Computed values

We ran transition-state theory on optB88-vdW//r²SCAN+rVV10 on bis(ethylcyclopentadienyl)ruthenium adsorbed on a full inhibitor layer of (diethylamino)trimethylsilane (bound by SiMe3(NEt2) + H* → SiC3H9* + C4H11N; 2.8 per nm²), less one molecule per cell, on amorphous SiO2 with 4.1×10¹⁴ OH/cm² (1.45 nm² cell) (remark: not checked against measurements; one patch of a glass that a learned potential made; the slab has a lower form; with estimated vibrations) and found that its Arrhenius desorption activation energy of the intact molecule at 250 °C is 0.99 eV, its log10 of the first-order rate constant for molecular desorption in s⁻¹ at 150 °C is 6.5, its log10 of the first-order rate constant for molecular desorption in s⁻¹ at 250 °C is 8.8 and its log10 of the first-order rate constant for molecular desorption in s⁻¹ at 350 °C is 10.3.
When bis(dimethylamino)dimethylsilane adsorbed on a-Si3N4 with 4.3 NH2/nm² and 4.3 NH/nm² (1.16 nm² cell) is calculated with transition-state theory on ωB97M-V//r²SCAN+rVV10 (remark: not checked against measurements; one patch of a glass that a learned potential made; the slab has a lower form), the Arrhenius desorption activation energy of the intact molecule at 250 °C is 0.75 eV, the log10 of the first-order rate constant for molecular desorption in s⁻¹ at 150 °C is 9.2, the log10 of the first-order rate constant for molecular desorption in s⁻¹ at 250 °C is 11.0, the log10 of the first-order rate constant for molecular desorption in s⁻¹ at 350 °C is 12.1 and the log10 of the first-order rate constant for molecular desorption in s⁻¹ at 450 °C is 12.9.
When tetrakis(dimethylamido)hafnium adsorbed on a full inhibitor layer of benzenethiol (bound by PhSH → C6H5* + S* + ½ H2; 1.9 per nm²) on bare Ru(0001) surface (1.57 nm² cell) is calculated with transition-state theory on rev-vdW-DF2//r²SCAN+rVV10 (remark: not checked against measurements; with estimated vibrations), the Arrhenius desorption activation energy of the intact molecule at 250 °C is 0.63 eV, the log10 of the first-order rate constant for molecular desorption in s⁻¹ at 150 °C is 11.5 and the log10 of the first-order rate constant for molecular desorption in s⁻¹ at 250 °C is 13.0.
When isopropoxodimethylaluminium adsorbed on a full inhibitor layer of (dimethylamino)trimethylsilane (bound by SiMe3(NMe2) → SiC5H14N* + ½ H2; 2.0 per nm²), less one molecule per cell, on bare W(110) (1.48 nm² cell) is calculated with transition-state theory on optB88-vdW//r²SCAN+rVV10 (remark: not checked against measurements; with estimated vibrations), the Arrhenius desorption activation energy of the intact molecule at 250 °C is 2.66 eV, the log10 of the first-order rate constant for molecular desorption in s⁻¹ at 150 °C is -11.8, the log10 of the first-order rate constant for molecular desorption in s⁻¹ at 250 °C is -5.8 and the log10 of the first-order rate constant for molecular desorption in s⁻¹ at 350 °C is -1.7.